Computed values

Task: estimate the rev-vdW-DF2 result for Ru(Me-amd)2(CO)2 adsorbed on Ru(10-15) precovered with 1.8 Me-amd per nm² (1.69 nm² cell, Me-amd: N,N'-dimethylacetamidinate).
Answer: longest C-C bond length within the adsorbate 1.51 Å, longest Ru-C bond length within the adsorbate 1.93 Å and longest C-O bond length within the adsorbate 1.25 Å